Q: What does transition-state theory on rev-vdW-DF2//r2SCAN+rVV10 give for the reaction Cl* + H* → HCl(g) (recombinative desorption) at neighbouring atoms of two dimers in one row (Si-Cl and Si-H) on otherwise H-covered Si(001)-2×1, calculated in a cell of four dimers (1.18 nm² supercell) (remark: r2SCAN+rVV10 missed its lab check on barriers; a lower path may exist; the saddle may be that of another motion)?
A: The common logarithm of the reaction rate constant over the barrier (s⁻¹) at T = 400 °C is -6.6, the common logarithm of the reaction rate constant over the barrier (s⁻¹) at T = 600 °C is -1.7, the common logarithm of the reaction rate constant over the barrier (s⁻¹) at T = 800 °C is 1.4 and the common logarithm of the reaction rate constant over the barrier (s⁻¹) at T = 1000 °C is 3.5.